Computed values

- ZnO [P63mc], wurtzite structure, in shear on (11-22) along [-1-123], other stresses relaxed: r²SCAN (remark: on a k-mesh that may miss the band edges) computed bandgap under a shear strain of 17.5% 1.05 eV, computed bandgap under a shear strain of 21% 1.06 eV, computed bandgap under a shear strain of 24.5% 1.09 eV, computed bandgap under a shear strain of 26.2% 1.12 eV, computed bandgap under a shear strain of 28% 1.15 eV
- (111) twin boundary in the monoclinic phase of HfO2: HSE (remark: from thin grains and few k-points, so it can be tenths of an eV off; the two grains' band edges are offset, which narrows the gap) computed Eg 5.39 eV, EHO − E_VBM(bulk) 0.21 eV, lowest unoccupied level relative to the bulk conduction band minimum 0.13 eV
- GaAs [F-43m], ordered alloy with magnesium at a site fraction x = 1/8 on the gallium sublattice, neutral Ga7MgAs8 cell of symmetry F-43m, in shear on (111) along [11-2], other stresses relaxed: HSE06 on r2SCAN geometries (remark: on a coarse k-mesh that may miss the band edges) E_LUMO − E_HOMO at the r²SCAN σ_max (0 in case of carrier doping by the impurity) 0.00 eV
- SiO2 [P3121], cleavage on the (10-11) plane, α-quartz structure, a corrugated cut whose sides interlock by 0.76 Å, with O outermost on both sides: r²SCAN (remark: the electronic state may change as the cut opens; this cut was chosen for its relaxed work, and a flat one may break fewer bonds; the indices depend on the axes' setting, which may be turned 180° about c from the usual one; on a k-mesh that may miss the band edges) computed band gap at a rigid opening of 1.05 Å 2.15 eV, computed band gap at a rigid opening of 1.4 Å 0.77 eV, computed band gap at a rigid opening of 1.9 Å 0.00 eV, computed band gap at a rigid opening of 2.6 Å 0.02 eV, computed band gap at a rigid opening of 3.6 Å 0.00 eV
- GaN [P63mc], ordered alloy with aluminum at a site fraction x = 1/2 on the gallium sublattice, wurtzite structure, neutral GaAlN2 cell of symmetry P3m1, Al fills whole (0001) planes, in tension along [0001], other stresses relaxed: HSE06 on r2SCAN geometries (remark: on a coarse k-mesh that may miss the band edges) E_LUMO − E_HOMO at the r²SCAN σ_max (0 in case of carrier doping by the impurity) 2.38 eV
- AlTi [P4/mmm], freestanding [001]-oriented nanowire, 0.78 nm in diameter,, indices of the four-atom cell, 12 atoms per repeat, as Al6Ti6: r²SCAN (remark: magnetic here, unlike the bulk, perhaps spuriously) computed Eg 0.12 eV; vs experiment: undoped AlTi (phase not stated): band gap 0 eV (metallic, no gap)
- free-standing monolayer MoSSe (Janus 2H): r2SCAN+rVV10 computed Eg 1.67 eV
- La2O3 [P-3m1], A-type structure: r²SCAN (remark: on a k-mesh that may miss the band edges) computed Eg 4.23 eV; vs experiment: band gap 5.5 eV
- free-standing monolayer WS2 (2H) under 2% biaxial compression: r2SCAN+rVV10 + SOC computed Eg 1.76 eV
- Si3N4 [P63/m], β-Si3N4-type structure, in tension along [0001], other stresses relaxed: HSE06 on r2SCAN geometries (remark: on a coarse k-mesh that may miss the band edges) band-gap energy at the highest point of the r2SCAN stress–strain curve 2.61 eV
- the Σ13 (510)[001] symmetric tilt grain boundary in diamond-cubic Ge: HSE (remark: from thin grains and few k-points, so it can be tenths of an eV off; may depend on the cell's size) computed Eg 0.78 eV, EHO − E_VBM(bulk) -0.26 eV, lowest unoccupied level relative to the bulk conduction band minimum -0.19 eV
- AlAs [F-43m], in tension along [110], other stresses relaxed: HSE06 on r2SCAN geometries (remark: on a coarse k-mesh that may miss the band edges) band-gap energy at the highest point of the r2SCAN stress–strain curve 0.15 eV
- Si [Fd-3m], ordered alloy with germanium at a site fraction x = 1/16 on the silicon sublattice, neutral Si15Ge cell of symmetry F-43m, in shear on (111) along [11-2], other stresses relaxed: HSE06 on r2SCAN geometries (remark: on a coarse k-mesh that may miss the band edges) E_LUMO − E_HOMO at the r²SCAN σ_max (0 in case of carrier doping by the impurity) 0.00 eV
- AlN [P63mc], wurtzite structure, in biaxial tension in (10-10), equal strains in the plane, free along its normal: HSE06 on r2SCAN geometries (remark: on a coarse k-mesh that may miss the band edges) band-gap energy at the highest point of the r2SCAN stress–strain curve 2.60 eV
- free-standing monolayer phosphorene: dielectric-dependent range-separated hybrid r2SCAN computed Eg 2.15 eV
- free-standing monolayer SnS (puckered): G0W0@r2SCAN computed Eg 3.07 eV
- rutile TiO2 (301)[010] symmetric tilt grain boundary: HSE (remark: from thin grains and few k-points, so it can be tenths of an eV off; may depend on the cell's size) computed Eg 3.56 eV, EHO − E_VBM(bulk) -0.09 eV, lowest unoccupied level relative to the bulk conduction band minimum 0.08 eV
- Σ3(110)/(114)[1-10] asymmetric tilt GB in diamond cubic C: HSE (remark: from thin grains and few k-points, so it can be tenths of an eV off; the two grains' band edges are offset, which narrows the gap; may depend on the cell's size) computed Eg 2.60 eV, EHO − E_VBM(bulk) 0.05 eV, lowest unoccupied level relative to the bulk conduction band minimum -2.56 eV
- CdTe [F-43m], in shear on (111) along [1-10], other stresses relaxed: r²SCAN (remark: on a coarse k-mesh that may miss the band edges) band-gap energy at the highest point of the r2SCAN stress–strain curve 0.57 eV
- InAs [F-43m], in tension along [111], other stresses relaxed: r²SCAN (remark: on a coarse k-mesh that may miss the band edges) band-gap energy at the highest point of the r2SCAN stress–strain curve 0.00 eV
- Mo2N [I41/amd], freestanding [001]-oriented nanowire, 0.59 nm in diameter,, 18 atoms per repeat, as Mo12N6: RPBE on rescaled r2SCAN geometries computed Eg 0.16 eV; vs experiment: undoped Mo2N (phase not stated): band gap 0 eV (a metal, no gap)
- LiNbO3 [R3c], cleavage on the (11-20) plane, LiNbO3-type structure, a corrugated cut whose sides interlock by 0.73 Å, with O outermost on both sides: r²SCAN (remark: this cut was chosen for its relaxed work, and a flat one may break fewer bonds; on a k-mesh that may miss the band edges) computed band gap at a rigid opening of 1.4 Å 2.52 eV, computed band gap at a rigid opening of 1.9 Å 2.52 eV, computed band gap at a rigid opening of 2.6 Å 2.40 eV, computed band gap at a rigid opening of 3.6 Å 2.36 eV
- free-standing monolayer InSe: dielectric-dependent range-separated hybrid r2SCAN computed Eg 3.18 eV
- TiSi [Pnma], free-standing 0.59 nm diameter [100] nanowire, 12 atoms per repeat, as Ti6Si6: PBEsol on rescaled r2SCAN geometries (remark: partly reconstructed from the ideal cut) computed Eg 0.03 eV
- the (100) twin boundary in monoclinic ZrO2: HSE (remark: from thin grains and few k-points, so it can be tenths of an eV off) computed Eg 5.23 eV, EHO − E_VBM(bulk) 0.01 eV, lowest unoccupied level relative to the bulk conduction band minimum 0.00 eV
- MgO [Fm-3m], (100) cleavage, cut between atomic planes 2.10 Å apart, with Mg and O outermost on both sides: r²SCAN (remark: on a k-mesh that may miss the band edges) computed band gap at a rigid opening of 0.15 Å 5.61 eV, computed band gap at a rigid opening of 0.3 Å 5.46 eV, computed band gap at a rigid opening of 0.38 Å 5.36 eV, computed band gap at a rigid opening of 0.45 Å 5.27 eV, computed band gap at a rigid opening of 0.6 Å 5.06 eV, computed band gap at a rigid opening of 0.8 Å 4.76 eV
- TaSi2 [P6222], freestanding [2-1-10]-oriented nanowire, 0.48 nm in diameter,, 6 atoms per repeat, as Ta2Si4: r²SCAN (remark: partly reconstructed from the ideal cut) computed Eg 0.17 eV; vs experiment: undoped TaSi2 (P6222): band gap 0 eV (a metal, no gap)
- SiC [P63mc], cleavage on the (10-11) plane, 4H polytype, cut between atomic planes 0.48 Å apart, with Si outermost on one side and C on the other: r²SCAN (remark: on a k-mesh that may miss the band edges) computed band gap at a rigid opening of 1.4 Å 0.00 eV, computed band gap at a rigid opening of 1.9 Å 0.04 eV, computed band gap at a rigid opening of 2.6 Å 0.25 eV, computed band gap at a rigid opening of 3.6 Å 0.28 eV
- MgF2 [P42/mnm], (100) cleavage, rutile-type structure, cut between atomic planes 0.49 Å apart, with F outermost on both sides: r²SCAN (remark: on a k-mesh that may miss the band edges) computed band gap at a rigid opening of 0.15 Å 8.02 eV, computed band gap at a rigid opening of 0.3 Å 7.87 eV, computed band gap at a rigid opening of 0.45 Å 7.70 eV, computed band gap at a rigid opening of 0.49 Å 7.65 eV, computed band gap at a rigid opening of 0.6 Å 7.54 eV, computed band gap at a rigid opening of 0.8 Å 7.36 eV
- Al2O3 [R-3c], corundum-type structure, in shear on (0001) along [-1100], other stresses relaxed: r²SCAN (remark: on a k-mesh that may miss the band edges; past the first instability in r2SCAN) computed bandgap under a shear strain of 21% 5.96 eV, computed bandgap under a shear strain of 22.8% 5.74 eV, computed bandgap under a shear strain of 24.5% 5.52 eV
- InP [F-43m], under a constant hydrostatic tension of 2 GPa, in shear on (111) along [11-2], other stresses relaxed, stress and strain counted from the hydrostatic state: HSE06 on r2SCAN geometries (remark: on a coarse k-mesh that may miss the band edges) band-gap energy at the highest point of the r2SCAN stress–strain curve 0.00 eV
- CoSi2 [Fm-3m], freestanding [100]-oriented nanowire, 0.6 nm in diameter,, 12 atoms per repeat, as Co4Si8: r²SCAN (remark: partly reconstructed from the ideal cut; magnetic here, unlike the bulk, perhaps spuriously) computed Eg 0.12 eV